{"formula": "tetragonal RhAl2In", "sg": "I-4m2, tetragonal", "xc": "LDA", "energy of formation [eV per atom]": -0.3}
{"formula": "La5LuIn2N2", "sg": "I4/mmm", "xc": "PBEsol", "volume [Å³ per atom]": 25}
{"formula": "TaNbGe", "sg": "Fmmm", "case": "+2% uniaxial strain along [001], other dimensions held", "xc": "WC", "density of states within about 0.2 eV of the Fermi level [states/eV per atom]": 0.686}
{"formula": "cubic La3SnO", "sg": "Pm-3m, cubic", "case": "(001)-plane biaxial strain: -0.8%", "xc": "SevenNet-0 (machine-learned potential)", "remark": "without LO-TO splitting", "top optical phonon [cm⁻¹]": 165}
{"formula": "tetragonal TiSi4C5", "sg": "I-4m2, tetragonal", "xc": "HSE06", "remark": "doubtful: it includes the strain energy of another functional's geometry", "energy of formation [eV per atom]": -0.2}
{"formula": "orthorhombic W2CoCu", "sg": "Pmm2, orthorhombic", "xc": "HSE06", "energy of formation [eV per atom]": 0.5}
{"formula": "tetragonal CoAuNi", "sg": "I4mm, tetragonal", "xc": "EAM (force field)", "remark": "without LO-TO splitting", "top optical phonon [cm⁻¹]": 235}
{"formula": "GeMoTe3", "sg": "R-3", "xc": "N12-SX", "largest spin moment on one atom [μB]": 2.433}